| Crystal | Symmetry | Case | Method | Result |
|---|---|---|---|---|
| ordered In0.25Al0.75P0.5As0.5 | Pmm2, orthorhombic | at 1 GPa | PET-OMAD-S (machine-learned potential) | V/N 22.5 Å³/atom |
| HfVO4 | Pc, monoclinic | - | PBEsol | density of states within about 0.4 eV of the Fermi energy 0.352 states/eV per atom; DOS spin polarization near E_F 97.43 %; max. atomic spin moment m_s 0.987 μ_B |